Calculated properties

compound	symmetry	system	functional	result
Pt6Si2Ge	P-6	+1.8% shear strain between [0001] and [11-20]	GGA-PBEsol	mean NN distance 2.457 Å; minimum first-shell coordination distance d_min of Ge 2.421 Å; longest Ge bond length in the first coordination shell 2.421 Å
SnZrS3Se	P3m1, No. 156	+1.5% axial strain along [1-100] at fixed cross-section	PBE+D3(BJ)	mean NN distance 2.593 Å; minimum first-shell coordination distance d_min of S 2.553 Å; longest S bond length in the first coordination shell 2.607 Å
perovskite AlTi3N	-	fixed Ti3InN cell	GGA-PBEsol	mean NN distance 2.246 Å; mean distance d_avg of the 12 nearest atoms from the Al site 2.934 Å
VTi2HfO8	P2, No. 3	+2% axial strain along [010] at fixed cross-section	LDA	mean NN distance 1.922 Å; minimum first-shell coordination distance d_min of V 1.892 Å; longest V bond length in the first coordination shell 1.940 Å
Zr2LaNaO6	Imm2, No. 44	+3.6% shear deformation between [010] and [001]	GGA-PBE	mean NN distance 2.155 Å; minimum first-shell coordination distance d_min of La 2.366 Å; longest La bond length in the first coordination shell 2.471 Å
scandium orthoaluminate	R32, No. 155	fixed InAlO3 cell	GGA-PBEsol	mean NN distance 1.991 Å; mean distance d_avg of the 6 nearest atoms from the Sc site 2.137 Å
SnGeBi4Se8	-	sheet	GGA-PBEsol	mean NN distance 2.837 Å; height difference Δz between the highest and lowest atoms 10.37 Å; unit cell dimension a 4.096 Å; unit-cell edge length b 7.111 Å; Se-site bond distance averaged over the first neighbor shell 2.931 Å
MoRuN2	Cmc21	+2% biaxial strain in the (001) plane, other dimensions held	GGA-PBE	mean NN distance 2.058 Å; minimum first-shell coordination distance d_min of Mo 2.052 Å; longest Mo bond length in the first coordination shell 2.351 Å
Re2S3Se	-	sheet	GGA-PBEsol	mean NN distance 2.402 Å; height difference Δz between the highest and lowest atoms 3.410 Å; unit cell dimension a 3.028 Å; unit-cell edge length b 5.708 Å; mean distance d_avg of the 6 nearest atoms from the Re site 2.433 Å
PbSiO4	I-4m2	on the lattice of GeSiO4	GGA-PBEsol	mean NN distance 1.732 Å; mean distance d_avg of the 6 nearest atoms from the Pb site 1.979 Å
ilmenite-type lithium metaarsenate	-	biaxially strained by +1.6% in the (0001) plane, cell otherwise fixed	GGA-PBEsol	mean NN distance 1.888 Å; minimum first-shell coordination distance d_min of As 1.855 Å; longest As bond length in the first coordination shell 1.882 Å
Fe3Co2Mn	P-3m1	on the lattice of Fe3Co2Pt	GGA-PBEsol	mean NN distance 2.489 Å; mean distance d_avg of the 14 nearest atoms from the Mn site 2.663 Å